Computed values

Crystal  System  Method  Remark  Energy change on moving Lu from the film's middle to the site, negative if favorable [eV per Lu]
free-standing wz-AlN(0001) (bulk space group P6_3mc, thickness of 7 cation layers)  2×2 cell, with 3 × (OH⁻ added on the positive face and H⁺ added on the negative face), doped with 1 Lu for Al per 33 Å² cell, dopants in the outermost cation layer at the polarization's negative face  one-shot HSE06 on r2SCAN+rVV10 orbitals and geometries  the same calculation in r2SCAN+rVV10 missed its lab check  0.085